Co₂Pt₂CuAl [P4mm] by optB86b-vdW -> computed energy gap 0.00 eV
GeSi₆C [R3m], +0.8% strain applied along the [11̄00] axis by HSE06 -> volume per atom 18.1 Å^3/atom